DFT results

- hafnium gallium carbide (Hf6Ga2C) in P4/mmm, No. 123: DFT (PBEsol) formation energy -0.4 eV atom⁻¹
- TaN (tantalum nitride) in P6_3/mmc, No. 194: r2SCAN-L mean density of states in a window of roughly ±0.2 eV centred on EF 0.453 states/eV per atom